Computed values

[rSCAN] C15 ScAl2 (space group Fd-3m): near-Fermi-level density of states (DOS, window half-width ≈ 0.4 eV) = 0.520 states/eV per atom
[LAK] Mg2C3 (space group C2/m): atomic volume = 10.9 A^3/atom
[DFT-r2SCAN] ordered TaMo1.5W1.5 (space group Pmmn, orthorhombic), 2 + 2 superlattice: near-Fermi-level density of states (DOS, window half-width ≈ 0.4 eV) = 0.422 states/eV per atom
[DFT-HSE06] CaZnOS (space group P6_3mc, hexagonal): E_form = -1.98 eV per atom
[DFT-HSE06] TaIr5 (space group C2/m, monoclinic): computed band gap Eg = 0.00 eV
[DFT-r2SCAN] ordered Ba0.5Sr0.5S3 (space group Pc, monoclinic), 2 + 2 superlattice: CBM effective mass = 0.92 m_0
[DFT-r2SCAN] Pd2NiPtSi2 (space group P-4m2), 1 + 1 superlattice: atomic volume = 13.8 A^3/atom
[DFT-r2SCAN] Sr4CaCdN2Bi2 (space group P4/mmm, tetragonal), 1 + 1 superlattice: calculated density = 6.008 g/cc, mean distance to the closest neighbouring atom = 2.686 Å, length of lattice vector a = 5.304 Å, unit cell dimension c = 9.323 Å, mean separation ⟨d⟩ between calcium and its 2 closest neighbors = 2.401 Å, mean separation ⟨d⟩ between cadmium and its 2 closest neighbors = 2.261 Å